Calculated properties

compound & space group & system & theory & remark & result & measured \\
\hline
MgIn2Te4 & I-4, No. 82 & - & HSE06 & - & volume per atom 36 A^3/atom & - \\
YbHg2 & P6/mmm & - & r²SCAN & - & calculated E_g 0.0 eV & - \\
Ti4GeC3 MAX phase & - & (10-10) slab & r²SCAN & - & electron work function 4.0 eV & - \\
Ho3Ga4 & Immm, No. 71 & - & r2SCAN+rVV10 & - & ratio of the second-largest to the largest principal plasma energy 0.84; solar absorptance of a flat surface 50 %; visible light transmittance of a film 10 nm thick 35 %; plasmonic quality factor −ε_1/ε_2 at 633 nm 0.05; power reflection coefficient at 633 nm 51 %; polarised reflectance contrast ΔR at 633 nm 23 points & - \\
BiZn2VO6 & P-1, No. 2 & - & r²SCAN & - & largest principal value of the r2SCAN BTE lattice thermal conductivity tensor at room temperature 2.08 W m⁻¹ K⁻¹ & - \\
GdZnGa3 & Pm-3m, No. 221 & (111) slab & r2SCAN+rVV10 & - & γ_surf 1.0 J m⁻² & - \\
triclinic BiNiO3 & - & - & Boltzmann equation in r2SCAN+U & - & relative contribution of phonon coherences to the lattice thermal conductivity at room temperature (BTE, r2SCAN+U) 12.27 %; average frequency-normalised phonon broadening at room temperature from r2SCAN+U Boltzmann transport calculations 2.79 % & - \\
V5Si3 & I4/mcm, No. 140 & (110) slab & r²SCAN & - & γ_surf 2.8 J m⁻² & - \\
Sr4MoO6 & R-3c, No. 167 & - & r²SCAN & - & calculated E_g 0.5 eV & - \\
GaTi4N3 & P6_3/mmc, No. 194 & - & r²SCAN & - & heat of formation -1.7 eV per atom & - \\
MnPd7 & Fm-3m & - & r2SCAN+DMFT at 600 K with a fixed double counting, paramagnetic, with an assumed rate for phonons & with mostly assumed scattering & ρ_DMFT(600 K) 23 micro-ohm cm; S (DMFT, 600 K) -29.3 μV/K & - \\
Sc4RhAl3 & Im-3m & - & r²SCAN & - & G-modulus 56 GPa; modulus of elasticity in tension 141 GPa & - \\
Na3NiO3 & P-1 & - & r2SCAN+U & - & net spin moment 0.0 μB per atom & - \\
RbLaSe4 & P4/nbm & - & HSE06 & - & calculated min. direct gap 2.27 eV; theoretical density 4.90 g/cc; decomposition energy (negative if stable) -10 meV atom⁻¹ & - \\
Mg3MoO6 & R3, No. 146 & - & the RPA on the rivals' mixture (on r2SCAN's orbitals) & - & E_RPA(compound) − E_RPA(competing phases) 51 meV atom⁻¹ & - \\
CaPd2As & Pnma, No. 62 & - & G0W0@r2SCAN & - & τ_e at 2 eV (G₀W₀) 7.3 fs; single-shot GW inelastic MFP of excited electrons at 2 eV 2.01 nm; single-shot GW inelastic MFP of excited electrons at 5 eV 0.6 nm; quasihole lifetime at 2 eV from one-shot GW 6.7 fs; G0W0 hole inelastic mean free path at 2 eV 0.7 nm & - \\
PtGe2 & Pnnm, No. 58 & - & linear response in PBEsol & - & electron-phonon coupling constant λ 0.41 & - \\
CaTiO3 & R-3c, No. 167 & (01-18) slab & r²SCAN & - & γ_surf 1.2 J m⁻² & - \\
Gd2ZrO5 & P2_1/c, No. 14 & - & HSE06 & - & calculated E_g 5.5 eV & - \\
NiAs-type TiSb & - & - & LDA & - & heat of formation -0.5 eV per atom & formation enthalpy -140.6 kJ/mol, or -0.7286 eV/atom (combustion calorimetry) \\
Sc11Cu4Al9 & Cmmm, No. 65 & (001) slab & r²SCAN & - & γ_surf 1.6 J m⁻² & - \\
AsIO5 & C2/c, No. 15 & - & HSE06 & - & net spin moment 0.0 μB per atom & - \\
TlTeF5 & Pnma & - & DD-r2SCANH with spin-orbit coupling & - & calculated E_g 7.5 eV & - \\
Sb2O3 & Fd-3m, No. 227 & - & HSE06+D3 & - & heat of formation -1.3 eV per atom & formation enthalpy -708.8 kJ/mol (cubic, 298 K) \\